LAK on r2SCAN geometries run on amorphous InGaZnO4 with a low mass density of 5.24 g cm⁻³, O atom (bonded to 2 In and 1 Zn; 3.86 Å from the defect) at interstitial H (charge -1; as H on metal; nearest metals In at 1.8 Å, In at 1.9 Å, Zn at 2.8 Å, Zn at 3.0 Å and Zn at 3.3 Å) (remark: such values missed their lab check; a learned potential made the glass; usually not the lowest form at this charge; includes a lasting rearrangement of the glass) finished: ¹⁷O C_Q = 4.55 MHz
LAK on r2SCAN geometries run on amorphous In-Ga-Zn oxide (In:Ga:Zn = 3:1:1), O atom (bonded to 3 In and 1 Ga at 2.13 to 2.27 Å), defect-free, quenched sample 2 (remark: such values missed their lab check; a learned potential made the glass) finished: ¹⁷O C_Q = 1.85 MHz
DFT-r2SCAN run on amorphous In-Ga-Zn-O (In:Ga:Zn = 3:1:2), O atom (bonded to 3 In at 2.10 to 2.22 Å), quenched sample no. 5, free of defects (remark: such values missed their lab check; a learned potential made the glass) finished: ¹⁷O C_Q = 5.65 MHz, asymmetry parameter of the nuclear quadrupole interaction = 0.50
r2SCAN with semicore states run on amorphous In-Ga-Zn-O (In:Ga:Zn = 1:3:2), O atom (bonded to 2 Ga and 1 Zn at 1.83 to 1.94 Å), quenched sample no. 7, free of defects (remark: such values missed their lab check; a learned potential made the glass) finished: ¹⁷O C_Q = 5.69 MHz
DFT-r2SCAN run on In-Ga-O in the amorphous phase (In:Ga at. ratio 3:1), O atom (bonded to 3 In; 2.81 Å from the defect) at interstitial H (charge -1; as H on metal; nearest metals In at 1.8 Å, In at 1.9 Å, Ga at 2.8 Å, Ga at 3.2 Å and In at 3.5 Å) (remark: such values missed their lab check; a learned potential made the glass; usually not the lowest form at this charge) finished: ¹⁷O C_Q = 5.38 MHz, asymmetry parameter of the nuclear quadrupole interaction = 0.29
DFT-r2SCAN run on amorphous In-Ga-Zn-O (In:Ga:Zn = 1:2:1), O atom (bonded to 1 In and 2 Ga at 1.88 to 2.04 Å), quenched sample no. 4, free of defects (remark: such values missed their lab check; a learned potential made the glass) finished: ¹⁷O C_Q = 3.61 MHz, asymmetry parameter of the nuclear quadrupole interaction = 0.59